Simulation summary

Q: What does GGA-PBE give for CuRu3Al2 (P-3m1, #164)?
A: The density is 8.704 g/cm³, the mean distance to the nearest neighbour is 2.573 Å, the lattice constant a is 4.236 Å, the lattice constant c is 5.166 Å and the mean distance from the Cu site to its 8 nearest neighbours is 2.584 Å.

Task: estimate the GGA-PBEsol result for Cr4CN3 (Pm-3m) (remark: not the ground state).
Answer: density 6.592 g/cm³, mean distance to the nearest neighbour 2.021 Å, lattice constant a 4.041 Å and mean distance from the Cr site to its 6 nearest neighbours 2.021 Å